Relaxed structures from a DFT study of interstitial Be at the 90° Shockley partial in Si (Fd-3m)

They can include metastable forms and reference structures, such as a clean host or a free molecule. Learned potentials proposed many of the starting structures, and made any amorphous part.

The defect in the dipole's cell (BeSi576, charge +2), relaxed in r2SCAN:
577
Lattice="18.8433 -18.9121 -0.0004 21.0148 18.9121 -0.0003 0 0 15.3992" pbc="T T T"
Si 16.457 -12.985 0.048
Si 23.08 -12.995 0.045
Si 18.673 -12.2 0.04
Si 25.253 -12.166 0.037
Si 11.931 -9.842 0.033
Si 14.17 -9.044 0
Si 9.706 -5.785 0.047
Si 30.722 5.812 0.044
Si 32.955 6.672 0.05
Si 26.256 9.061 0.001
Si 28.494 9.861 0.033
Si 15.177 12.163 0.033
Si 21.755 12.212 0.039
Si 17.348 12.999 0.041
Si 23.97 12.999 0.049
Si 21.006 -16.152 0.103
Si 16.561 -15.345 0.092
Si 7.475 -6.652 0.052
Si 9.695 -3.369 0.068
Si 31.794 -2.911 0.107
Si 5.067 -2.748 0.11
Si 35.363 2.764 0.106
Si 8.646 2.895 0.128
Si 30.747 3.395 0.061
Si 4.339 3.566 0.102
Si 17.248 15.35 0.097
Si 23.871 15.358 0.094
Si 19.423 16.163 0.103
Si 37.947 -0.394 0.196
Si 2.48 0.403 0.195
Si 4.737 -0.393 0.262
Si 35.688 0.408 0.259
Si 31.401 -0.589 0.423
Si 9.089 0.617 0.533
Si 11.359 0.627 1.423
Si 29.06 -0.526 1.545
Si 15.742 -0.395 1.69
Si 24.653 0.419 1.705
Si 26.374 -5.919 1.85
Si 26.433 -3.573 1.801
Si 13.148 -3.471 1.823
Si 19.893 -3.542 1.827
Si 28.665 -2.88 1.802
Si 15.448 -2.74 1.818
Si 22.128 -2.735 1.82
Si 22.397 -0.385 1.757
Si 18.004 0.397 1.753
Si 18.284 2.745 1.814
Si 24.965 2.76 1.822
Si 11.776 2.908 1.783
Si 27.267 3.487 1.829
Si 13.99 3.594 1.801
Si 20.519 3.553 1.827
Si 14.054 5.932 1.842
Si 15.292 -9.837 1.929
Si 21.947 -9.842 1.917
Si 28.517 -9.806 1.867
Si 17.524 -9.055 1.917
Si 24.145 -9.036 1.908
Si 30.746 -6.805 1.874
Si 17.555 -6.692 1.875
Si 24.162 -6.689 1.867
Si 13.085 -5.852 1.879
Si 19.788 -5.901 1.867
Si 20.63 5.912 1.866
Si 27.341 5.871 1.879
Si 16.259 6.701 1.864
Si 22.861 6.704 1.877
Si 9.684 6.79 1.86
Si 16.284 9.045 1.905
Si 22.898 9.066 1.918
Si 11.903 9.79 1.865
Si 25.13 9.849 1.931
Si 18.479 9.852 1.916
Si 17.697 -16.139 2.025
Si 19.895 -15.347 2.02
Si 13.088 -13.014 1.981
Si 19.787 -12.991 1.971
Si 15.318 -12.209 1.967
Si 21.985 -12.197 1.963
Si 10.815 -9.02 1.959
Si 10.827 -6.616 1.96
Si 32.919 -5.986 1.958
Si 6.318 -5.885 1.983
Si 6.245 -3.513 2.021
Si 34.99 -2.763 2.029
Si 8.466 -2.648 2.03
Si 31.953 2.665 2.022
Si 5.437 2.767 2.037
Si 34.184 3.523 2.018
Si 7.566 3.656 2.041
Si 7.505 5.987 1.968
Si 29.598 6.635 1.96
Si 29.611 9.04 1.959
Si 18.445 12.206 1.961
Si 25.107 12.22 1.968
Si 20.641 13.002 1.97
Si 20.536 15.357 2.019
Si 22.732 16.152 2.026
Si 32.86 -3.653 2.053
Si 1.411 -0.401 2.113
Si 39.017 0.413 2.11
Si 34.593 -0.422 2.19
Si 5.804 0.42 2.211
Si 8.085 -0.312 2.393
Si 32.289 0.315 2.389
Si 12.374 -0.304 3.418
Si 27.974 0.354 3.531
Si 25.703 -0.403 3.608
Si 14.668 0.406 3.59
Si 16.549 -3.538 3.75
Si 23.196 -3.536 3.743
Si 18.811 -2.749 3.749
Si 25.422 -2.747 3.729
Si 12.024 -2.645 3.74
Si 19.077 -0.399 3.685
Si 21.33 0.413 3.69
Si 14.997 2.749 3.719
Si 21.605 2.763 3.749
Si 17.219 3.539 3.743
Si 10.773 3.754 3.734
Si 18.636 -9.842 3.847
Si 25.223 -9.828 3.837
Si 20.851 -9.05 3.837
Si 27.42 -9.056 3.792
Si 14.169 -9.045 3.85
Si 14.197 -6.665 3.808
Si 20.879 -6.693 3.796
Si 27.421 -6.735 3.777
Si 29.638 -6.059 3.772
Si 16.451 -5.901 3.795
Si 23.094 -5.891 3.788
Si 29.674 -3.752 3.755
Si 28.396 2.688 3.754
Si 23.864 3.555 3.755
Si 17.324 5.896 3.785
Si 23.969 5.917 3.797
Si 10.779 6.059 3.773
Si 12.998 6.734 3.771
Si 19.538 6.7 3.796
Si 26.224 6.678 3.811
Si 13.004 9.054 3.794
Si 19.572 9.058 3.837
Si 15.199 9.832 3.832
Si 21.786 9.852 3.848
Si 16.557 -15.346 3.941
Si 16.455 -12.987 3.898
Si 23.081 -12.993 3.894
Si 18.671 -12.201 3.889
Si 25.254 -12.162 3.886
Si 11.93 -9.843 3.882
Si 7.475 -6.652 3.902
Si 9.706 -5.785 3.897
Si 9.695 -3.369 3.918
Si 30.731 3.388 3.92
Si 30.72 5.806 3.896
Si 32.951 6.67 3.901
Si 26.256 9.06 3.85
Si 28.494 9.861 3.883
Si 15.171 12.168 3.883
Si 21.755 12.211 3.89
Si 17.344 13 3.891
Si 23.97 12.998 3.899
Si 17.243 15.351 3.95
Si 23.871 15.358 3.943
Si 19.418 16.162 3.948
Si 21.007 -16.152 3.952
Si 31.791 -2.883 3.99
Si 5.067 -2.748 3.959
Si 37.931 -0.394 4.03
Si 2.48 0.403 4.043
Si 35.359 2.762 3.956
Si 8.646 2.895 3.978
Si 4.34 3.567 3.951
Si 4.738 -0.393 4.112
Si 35.665 0.405 4.093
Si 31.315 -0.614 4.39
Si 9.09 0.617 4.383
Si 29.062 -0.63 5.312
Si 11.36 0.627 5.273
Si 15.743 -0.395 5.54
Si 28.636 -2.911 5.643
Si 22.403 -0.386 5.609
Si 18.005 0.397 5.605
Si 24.66 0.416 5.566
Si 11.776 2.909 5.633
Si 28.519 -9.802 5.715
Si 30.74 -6.789 5.71
Si 17.558 -6.69 5.724
Si 24.158 -6.7 5.717
Si 13.085 -5.852 5.728
Si 19.791 -5.9 5.716
Si 26.363 -5.933 5.696
Si 26.425 -3.597 5.661
Si 13.148 -3.472 5.673
Si 19.9 -3.541 5.676
Si 15.449 -2.74 5.668
Si 22.137 -2.735 5.668
Si 18.285 2.745 5.665
Si 24.967 2.759 5.674
Si 27.264 3.495 5.69
Si 13.99 3.595 5.652
Si 20.52 3.553 5.678
Si 14.053 5.934 5.692
Si 20.63 5.911 5.717
Si 27.338 5.874 5.734
Si 16.258 6.703 5.713
Si 22.863 6.703 5.728
Si 9.685 6.794 5.709
Si 11.901 9.806 5.713
Si 13.094 -13.009 5.831
Si 19.784 -12.994 5.82
Si 15.321 -12.204 5.817
Si 21.983 -12.2 5.812
Si 15.295 -9.834 5.779
Si 21.943 -9.847 5.767
Si 17.527 -9.053 5.767
Si 10.815 -9.021 5.809
Si 24.139 -9.043 5.757
Si 10.827 -6.616 5.81
Si 32.919 -5.987 5.814
Si 6.318 -5.885 5.832
Si 7.506 5.99 5.817
Si 29.597 6.635 5.81
Si 16.283 9.047 5.754
Si 29.611 9.04 5.808
Si 22.899 9.066 5.768
Si 25.131 9.846 5.781
Si 18.478 9.853 5.766
Si 18.443 12.207 5.81
Si 25.108 12.218 5.819
Si 20.64 13.004 5.819
Si 17.694 -16.141 5.873
Si 19.892 -15.349 5.868
Si 32.872 -3.657 5.896
Si 6.244 -3.513 5.871
Si 34.994 -2.756 5.885
Si 8.465 -2.648 5.879
Si 31.963 2.67 5.878
Si 5.438 2.768 5.887
Si 34.185 3.532 5.868
Si 7.566 3.658 5.89
Si 20.534 15.359 5.866
Si 22.731 16.152 5.874
Si 1.403 -0.401 5.957
Si 39.006 0.41 5.951
Si 34.619 -0.411 6.051
Si 5.806 0.421 6.059
Si 8.085 -0.311 6.242
Si 32.343 0.334 6.23
Si 12.373 -0.304 7.268
Si 28.04 0.324 7.296
Si 14.667 0.406 7.44
Si 19.081 -0.399 7.537
Si 25.751 -0.398 7.453
Si 21.336 0.412 7.542
Si 27.419 -9.056 7.641
Si 20.881 -6.691 7.646
Si 27.423 -6.737 7.622
Si 29.641 -6.059 7.622
Si 16.452 -5.9 7.644
Si 23.096 -5.889 7.636
Si 29.656 -3.756 7.59
Si 16.552 -3.537 7.599
Si 23.199 -3.533 7.597
Si 18.815 -2.749 7.598
Si 25.42 -2.74 7.575
Si 12.024 -2.645 7.59
Si 14.997 2.749 7.568
Si 28.404 2.664 7.597
Si 21.606 2.762 7.6
Si 17.219 3.54 7.592
Si 23.867 3.553 7.606
Si 10.772 3.756 7.584
Si 17.324 5.897 7.633
Si 23.97 5.915 7.649
Si 10.778 6.061 7.622
Si 12.996 6.739 7.621
Si 19.538 6.7 7.646
Si 13.002 9.06 7.641
Si 16.457 -12.985 7.747
Si 23.081 -12.994 7.743
Si 18.673 -12.2 7.739
Si 25.254 -12.162 7.736
Si 11.931 -9.842 7.732
Si 18.637 -9.84 7.697
Si 25.223 -9.829 7.686
Si 14.17 -9.044 7.699
Si 20.852 -9.049 7.687
Si 14.198 -6.663 7.658
Si 9.706 -5.785 7.747
Si 30.721 5.807 7.746
Si 26.225 6.677 7.666
Si 32.952 6.672 7.75
Si 19.572 9.058 7.686
Si 26.257 9.059 7.704
Si 15.199 9.831 7.684
Si 21.786 9.852 7.697
Si 28.495 9.861 7.733
Si 15.174 12.164 7.732
Si 21.755 12.212 7.738
Si 17.345 13.001 7.741
Si 23.97 12.998 7.748
Si 21.006 -16.152 7.801
Si 16.559 -15.344 7.79
Si 7.475 -6.652 7.752
Si 9.695 -3.369 7.768
Si 31.779 -2.886 7.821
Si 5.066 -2.748 7.808
Si 35.363 2.764 7.804
Si 8.646 2.896 7.827
Si 30.731 3.393 7.765
Si 4.34 3.567 7.801
Si 17.251 15.353 7.797
Si 23.87 15.358 7.792
Si 19.425 16.163 7.801
Si 37.948 -0.393 7.888
Si 2.478 0.403 7.888
Si 35.693 0.409 7.946
Si 4.736 -0.393 7.957
Si 31.338 -0.608 8.216
Si 9.088 0.618 8.233
Si 29.077 -0.624 9.136
Si 11.358 0.627 9.123
Si 15.742 -0.395 9.389
Si 24.679 0.408 9.401
Si 26.365 -5.931 9.54
Si 26.43 -3.594 9.505
Si 13.148 -3.471 9.523
Si 19.899 -3.541 9.527
Si 28.641 -2.901 9.485
Si 15.449 -2.74 9.517
Si 22.136 -2.735 9.517
Si 22.415 -0.387 9.46
Si 18.004 0.397 9.453
Si 18.284 2.746 9.514
Si 24.973 2.753 9.523
Si 11.775 2.909 9.482
Si 27.275 3.478 9.532
Si 13.989 3.595 9.5
Si 20.519 3.553 9.527
Si 14.053 5.934 9.54
Si 15.295 -9.833 9.628
Si 21.945 -9.845 9.616
Si 28.519 -9.802 9.563
Si 17.527 -9.052 9.616
Si 24.141 -9.041 9.606
Si 30.741 -6.79 9.555
Si 17.558 -6.689 9.574
Si 24.159 -6.698 9.564
Si 13.085 -5.851 9.578
Si 19.791 -5.899 9.565
Si 20.63 5.911 9.566
Si 27.343 5.863 9.587
Si 16.259 6.701 9.563
Si 22.862 6.704 9.577
Si 9.684 6.794 9.559
Si 16.284 9.045 9.603
Si 22.898 9.066 9.618
Si 11.902 9.805 9.565
Si 25.13 9.848 9.632
Si 18.479 9.853 9.615
Si 17.698 -16.138 9.722
Si 19.895 -15.347 9.718
Si 13.096 -13.006 9.679
Si 19.787 -12.992 9.67
Si 15.323 -12.202 9.666
Si 21.984 -12.199 9.662
Si 10.816 -9.02 9.658
Si 10.827 -6.616 9.66
Si 32.92 -5.987 9.661
Si 6.318 -5.885 9.682
Si 32.872 -3.656 9.722
Si 6.244 -3.512 9.721
Si 34.998 -2.757 9.73
Si 8.465 -2.648 9.729
Si 31.968 2.675 9.719
Si 5.436 2.767 9.736
Si 34.189 3.536 9.715
Si 7.566 3.658 9.74
Si 7.505 5.989 9.667
Si 29.598 6.637 9.659
Si 29.611 9.041 9.659
Si 18.445 12.207 9.659
Si 25.107 12.219 9.669
Si 20.641 13.003 9.67
Si 20.537 15.358 9.718
Si 22.733 16.153 9.725
Si 1.415 -0.399 9.808
Si 39.026 0.415 9.801
Si 34.636 -0.411 9.896
Si 5.801 0.421 9.909
Si 8.082 -0.311 10.091
Si 32.361 0.34 10.054
Si 12.372 -0.304 11.117
Si 28.037 0.318 11.125
Si 25.746 -0.404 11.306
Si 14.666 0.406 11.289
Si 29.686 -3.749 11.418
Si 16.55 -3.537 11.449
Si 23.196 -3.535 11.447
Si 18.812 -2.749 11.447
Si 25.42 -2.746 11.418
Si 12.024 -2.645 11.439
Si 19.08 -0.398 11.384
Si 21.335 0.412 11.386
Si 14.996 2.749 11.417
Si 21.607 2.762 11.448
Si 17.218 3.54 11.442
Si 10.772 3.754 11.433
Si 18.638 -9.839 11.546
Si 25.223 -9.827 11.535
Si 27.421 -9.055 11.49
Si 14.171 -9.043 11.549
Si 20.852 -9.049 11.536
Si 14.198 -6.663 11.507
Si 20.879 -6.691 11.495
Si 27.422 -6.733 11.467
Si 29.641 -6.058 11.469
Si 16.452 -5.899 11.494
Si 23.094 -5.89 11.483
Si 28.413 2.66 11.455
Si 23.867 3.553 11.45
Si 17.324 5.896 11.483
Si 23.97 5.915 11.497
Si 10.779 6.059 11.471
Si 12.998 6.734 11.47
Si 19.538 6.7 11.495
Si 26.225 6.675 11.513
Si 13.004 9.055 11.488
Si 19.572 9.058 11.535
Si 15.201 9.829 11.533
Si 21.786 9.853 11.547
Si 16.564 -15.341 11.64
Si 16.46 -12.982 11.596
Si 23.081 -12.993 11.594
Si 18.675 -12.199 11.589
Si 25.255 -12.161 11.586
Si 11.932 -9.841 11.582
Si 7.475 -6.652 11.602
Si 9.706 -5.785 11.597
Si 9.695 -3.369 11.617
Si 35.368 2.769 11.65
Si 30.739 3.395 11.609
Si 30.723 5.81 11.594
Si 32.955 6.673 11.599
Si 26.257 9.058 11.553
Si 28.494 9.862 11.583
Si 15.176 12.162 11.577
Si 21.755 12.212 11.589
Si 17.347 12.999 11.591
Si 23.97 12.999 11.599
Si 17.249 15.35 11.645
Si 23.871 15.359 11.643
Si 21.007 -16.151 11.652
Si 31.804 -2.879 11.661
Si 5.067 -2.747 11.659
Si 37.962 -0.391 11.732
Si 2.479 0.404 11.744
Si 8.646 2.895 11.677
Si 4.34 3.567 11.651
Si 19.423 16.163 11.65
Si 4.736 -0.392 11.812
Si 35.715 0.416 11.782
Si 31.39 -0.598 12.045
Si 9.088 0.617 12.082
Si 29.119 -0.617 12.978
Si 11.358 0.627 12.972
Si 15.741 -0.395 13.239
Si 24.667 0.415 13.245
Si 28.626 -2.952 13.316
Si 22.407 -0.386 13.306
Si 18.003 0.397 13.302
Si 11.775 2.908 13.332
Si 28.518 -9.804 13.412
Si 30.751 -6.8 13.391
Si 17.558 -6.689 13.424
Si 24.152 -6.699 13.414
Si 13.085 -5.852 13.428
Si 19.791 -5.899 13.416
Si 26.361 -5.939 13.388
Si 26.399 -3.599 13.366
Si 13.147 -3.471 13.372
Si 19.896 -3.541 13.377
Si 15.448 -2.74 13.367
Si 22.132 -2.734 13.366
Si 18.284 2.745 13.364
Si 24.969 2.757 13.371
Si 27.271 3.482 13.377
Si 13.99 3.593 13.35
Si 20.519 3.553 13.376
Si 14.054 5.931 13.39
Si 20.63 5.912 13.416
Si 27.342 5.867 13.436
Si 16.259 6.701 13.413
Si 22.862 6.704 13.426
Si 9.685 6.791 13.408
Si 11.904 9.794 13.413
Si 13.1 -13 13.529
Si 19.785 -12.992 13.52
Si 15.327 -12.2 13.516
Si 21.984 -12.2 13.512
Si 15.297 -9.831 13.478
Si 21.943 -9.846 13.466
Si 17.528 -9.051 13.466
Si 10.816 -9.02 13.508
Si 24.14 -9.043 13.456
Si 10.827 -6.616 13.51
Si 32.927 -5.993 13.511
Si 6.318 -5.884 13.532
Si 7.505 5.989 13.517
Si 29.598 6.636 13.507
Si 16.284 9.045 13.454
Si 29.611 9.041 13.508
Si 22.898 9.066 13.467
Si 25.13 9.849 13.48
Si 18.479 9.852 13.466
Si 18.446 12.206 13.509
Si 25.107 12.22 13.518
Si 20.641 13.004 13.52
Si 17.696 -16.14 13.574
Si 19.894 -15.348 13.569
Si 32.874 -3.662 13.565
Si 6.245 -3.513 13.571
Si 34.999 -2.757 13.581
Si 8.465 -2.648 13.579
Si 31.979 2.694 13.564
Si 5.437 2.767 13.587
Si 34.201 3.543 13.565
Si 7.566 3.657 13.59
Si 20.536 15.359 13.568
Si 22.733 16.153 13.576
Si 1.409 -0.4 13.664
Si 34.669 -0.405 13.73
Si 39.015 0.412 13.661
Si 5.804 0.421 13.76
Si 8.084 -0.311 13.942
Si 32.416 0.366 13.868
Si 12.373 -0.304 14.967
Si 28 0.336 14.998
Be 29.466 -1.598 15.057
Si 14.666 0.406 15.139
Si 19.077 -0.399 15.233
Si 25.716 -0.396 15.156
Si 21.331 0.413 15.235
Si 27.417 -9.07 15.342
Si 27.394 -6.75 15.323
Si 20.878 -6.692 15.346
Si 29.63 -6.154 15.321
Si 16.451 -5.9 15.344
Si 23.094 -5.89 15.336
Si 29.667 -3.849 15.316
Si 16.549 -3.538 15.299
Si 23.186 -3.535 15.298
Si 18.81 -2.749 15.297
Si 25.406 -2.737 15.279
Si 12.024 -2.645 15.29
Si 14.997 2.748 15.267
Si 28.419 2.679 15.299
Si 21.604 2.763 15.297
Si 17.218 3.539 15.292
Si 23.864 3.555 15.3
Si 10.773 3.754 15.283
Si 17.324 5.896 15.334
Si 23.969 5.917 15.346
Si 10.779 6.059 15.322
Si 12.998 6.733 15.32
Si 19.538 6.7 15.345
Si 13.005 9.053 15.34
Si 18.637 -9.841 15.397
Si 25.217 -9.833 15.386
Si 20.852 -9.05 15.387
Si 14.197 -6.664 15.358
Si 26.223 6.68 15.36
Si 19.572 9.058 15.386
Si 15.201 9.829 15.384
Si 21.786 9.852 15.397
